DFT results

Calculations on an In atom (bonded to 6 O at 2.10 to 2.42 Å) in underdense amorphous InGaZnO4 of density 4.75 g/cm³ (defect-free, quenched sample 1) with r2SCAN (remark: such values missed their lab check, which had only other elements; a learned potential made the glass) yield a quadrupole coupling C_Q of ¹¹⁵In of 189 MHz and a field-gradient asymmetry η of 0.62.